DFT results

Cu (space group Fm-3m), Mg-F pair (Mg on Cu's site and F on Cu's site), 108-site supercell
functional: r²SCAN
Mg-F distance (in the most stable configuration found): 1.90 Å

gaseous MgF2⁺, doublet, cation of: magnesium difluoride
functional: ωB97X-D3(BJ)
Mg-F distance (center to ligand): 1.822 Å
F-Mg-F angle: 68 degrees

gaseous MgF(OH)⁺, doublet, cation of: fluoro(hydroxo)magnesium
functional: ωB97X-D3(BJ)
Mg-F distance: 1.715 Å
Mg-O distance: 2.047 Å
F-Mg-O angle: 176 degrees

gaseous MgF(OH)⁻, doublet, anion of: fluoro(hydroxo)magnesium
functional: ωB97X-D3(BJ)
Mg-F distance: 1.824 Å
Mg-O distance: 1.877 Å
F-Mg-O angle: 126 degrees